{"compound": "monoclinic CaAuSi", "space_group": "C2/m", "method": "r²SCAN", "D(E_F) [per eV per atom]": 0.34}
{"compound": "triclinic C12H10Dy2O16", "space_group": "P-1", "method": "r²SCAN+rVV10", "C24 [GPa]": 32.1, "C25 [GPa]": -1.4, "C26 [GPa]": 20.9, "C34 [GPa]": -8.0, "C35 [GPa]": -17.8, "C36 [GPa]": 7.7}
{"compound": "orthorhombic Ta4Ni9Cu3", "space_group": "Pmm2", "method": "r²SCAN", "average Bader volume of Ta [Å3]": 12.8, "average Bader volume of Ni [Å3]": 12.1, "average Bader volume of Cu [Å3]": 11.7}
{"compound": "TiVCrFe", "space_group": "P4mm", "method": "r²SCAN", "L* value": 78, "redness (a*)": 1, "colour coordinate b*": -2, "CIE 1976 a,b chroma": 2}